Simulation summary

Task: estimate the MACE-MPA-0 (machine-learned potential) result for Hf4WRu intermetallic in P4/mmm.
Answer: bulk modulus 137 GPa

Task: estimate the PBEsol+D3 result for In2SSe in P2/m (superlattice, 1/1 stacking) (remark: doubtful: it relaxed to a cell whose proportions differ from the given one's by over 8%).
Answer: electron effective mass 0.27 m_e

Q: What does PBEsol+DMFT give for β-MoGe2 in I4/mmm?
A: The largest lasting magnetic moment of any d shell in the paramagnetic regime is 0.000 Bohr magnetons, the highest instantaneous on-site magnetic moment of the d electrons is 1.711 Bohr magnetons and the QP mass enhancement is 1.069.

Q: What does MACE-MPA-0 (machine-learned potential) give for Co3Pt in I4/mmm?
A: The C44 is 134.9 GPa, the ν (Hill average) is 0.284, the aggregate compressional wave velocity V_P is 5.479 km/s, the aggregate shear-wave velocity V_S is 3.008 km/s and the Debye temperature Θ_D from the average sound velocity is 432.6 K.

Q: What does PET-OMat-S (machine-learned potential) give for TaWRu4In2 intermetallic in R-3m (superlattice, 1/1 stacking)?
A: The Voigt–Reuss–Hill shear modulus is 74.84 GPa, the polycrystalline Young's modulus (Hill) is 201.8 GPa, the ν (Hill average) is 0.348, the aggregate compressional wave velocity V_P is 4.976 km/s, the aggregate shear-wave velocity V_S is 2.402 km/s and the Debye temperature Θ_D from the average sound velocity is 319.1 K.

Q: What does DFT (LDA) give for inverse Heusler CoGeMn2 in F-43m (remark: doubtful)?
A: The average DOS within approximately ±0.4 eV of the Fermi level is 0.789 states/eV per atom and the largest atomic spin magnetic moment is 2.988 Bohr magnetons.

Task: estimate the DFT (PBEsol) result for MnCu4ZnAl2 intermetallic in P4/mmm.
Answer: magnetic moment 0.39 μB/atom

Task: estimate the LAK result for LaLuV2O8 (lanthanum lutetium vanadium oxide) in P2/c (superlattice, 2/2 stacking) (remark: doubtful: it includes the strain energy of another functional's geometry).
Answer: formation energy per atom -3.34 eV/atom

Task: estimate the DFT (r2SCAN) result for PTe2Y3 in P-3m1.
Answer: average DOS within approximately ±0.4 eV of the Fermi level 0.457 states/eV per atom

Q: What does DFT (r2SCAN) give for MgPt2In intermetallic in P4/mmm?
A: The average volume per atom is 16.5 Å3/atom.

Task: estimate the DFT (PBEsol) result for AuMnS2 (gold manganese sulfide) in P2/c.
Answer: volumetric mass density 8.028 g/cm^3, ⟨d_NN⟩ 2.282 Å, a-axis lattice constant 7.078 Å, cell parameter along the b axis 3.252 Å, unit cell dimension c 5.729 Å and β (conventional cell) 97.54 deg

Q: What does MS-B86bl give for LN-type O3SnZn?
A: The hole conductivity effective mass (directional harmonic mean) is 2.092 m_e.

Task: estimate the PET-OMAD-S (machine-learned potential) result for Ga2BiSb (gallium bismuth antimonide) in P-4m2 (superlattice, 4/4 stacking).
Answer: average volume per atom 30.0 Å3/atom

Task: estimate the DFT (PBEsol) result for Cr3Mo3Si2 (chromium molybdenum silicide) in R32 (superlattice, 1/1 stacking).
Answer: formation energy per atom -0.34 eV/atom

Q: What does GW (G0W0 from HSE06) give for InN (indium nitride) in P4_2/mnm?
A: The calculated band gap is 0.70 eV.
In experiments on InN (P63mc), the band gap is 0.7 eV (approximate).

Q: What does DFT (PBEsol) give for LaFeC2 (lanthanum iron carbide) in Cc?
A: The magnetic moment is 0.22 μB/atom.

Q: What does hybrid DFT (HSE06) give for Sn2Ge2SeSTe2 in Pm (1 + 1 superlattice)?
A: The average volume per atom is 27.2 Å3/atom.

Q: What does hybrid DFT (HSE06) give for C3N6ScY in Cm (superlattice, 1/1 stacking)?
A: The 50th-percentile optical transition energy is 7.838 eV.

Q: What does hybrid DFT (HSE06) give for BaLiCuO2 (barium lithium copper oxide) in Imma (superlattice, 1/1 stacking)?
A: The avg. distance from Li to its 2 NNs is 1.826 Å.

Task: estimate the optB88-vdW result for CuAgIn2Te4 (copper silver indium telluride) in Pm (superlattice, 1/1 stacking).
Answer: average volume per atom 34.2 Å3/atom

Task: estimate the hybrid DFT (HSE06) result for CoGe3NiPdPt3Si3 in Pm (superlattice, 1/1 stacking).
Answer: average DOS within approximately ±0.4 eV of the Fermi level 0.123 states/eV per atom

Task: estimate the DFT (PBEsol) result for Sc2AuTl intermetallic in P4/mmm.
Answer: formation energy per atom -0.60 eV/atom

Q: What does MS-B86bl give for Ta6RhSb in P-4m2 (2 + 2 superlattice) (remark: doubtful: it includes the strain energy of another functional's geometry)?
A: The formation energy per atom is -0.22 eV/atom.

Q: What does DFT (PBEsol) give for Co2CuPdPtSi in Pmm2 (superlattice, 1/1 stacking)?
A: The volumetric mass density is 10.18 g/cm^3, the ⟨d_NN⟩ is 2.360 Å, the a-axis lattice constant is 3.848 Å, the cell parameter along the b axis is 3.895 Å, the unit cell dimension c is 5.561 Å and the avg. distance from Si to its 8 NNs is 2.354 Å.